Compound & Symmetry & Method & Remark & Result & experiment \\
\hline
ZrPdAg2 & I4/mmm & SevenNet-l3i5 (machine-learned potential) & - & bulk modulus K 121 GPa & - \\
SnPb$_{3}$MgS$_{5}$ & #160 & DFT-LDA & - & V/N 22.9 Å3/atom & - \\
NiIrSb & #129 & AM05 & - & V/N 15.2 Å3/atom & - \\
MgCaSb & #139 & DFT (PBEsol) & - & density of states N(E) averaged over approximately E$_{F}$ ± 0.2 eV 0.256 states/eV per atom; polycrystalline shear modulus in the Voigt-Reuss-Hill approximation 30.57 GPa; aggregate Young's modulus Y (VRH) 75.08 GPa; c$_{11}$ 85.32 GPa; c$_{12}$ 38.54 GPa; c$_{13}$ 17.20 GPa & - \\
W$_{2}$Zr$_{2}$C$_{3}$ & #44 & DFT (PBEsol) & without LO-TO splitting & highest phonon wavenumber at q = 0 (without LO–TO splitting) 740 cm⁻¹ & - \\
CoMnHfGe & #216 & WC & without LO-TO splitting & highest phonon wavenumber at q = 0 (without LO–TO splitting) 262 cm⁻¹ & - \\
NiMnF$_{6}$ & #148 & TASK & - & magnetization M 0.62 μB per atom & saturation moment per atom 0.569 μB (LiSbF6 type, 4.2 K, magnetization vs 1/H) \\
Co$_{2}$IrGeSi$_{2}$ & #99 & MS-PBEl & - & density of states N(E) averaged over approximately E$_{F}$ ± 0.2 eV 0.632 states/eV per atom & - \\